Computed values

Calculations on the (0001) surface of rhombohedral MgMnAu5Zn3 [R3m] with RPBE yield an adsorption energy of H by RPBE of 0.29 eV, an adsorption energy of CO by RPBE of -0.12 eV and an adsorption energy of H less that of CO by RPBE of 0.41 eV.
Calculations on the (111) surface of tetragonal NpGe3 [P4/mmm] with RPBE yield an adsorption energy of H by RPBE of 0.24 eV, an adsorption energy of CO by RPBE of -0.69 eV and an adsorption energy of H less that of CO by RPBE of 0.94 eV.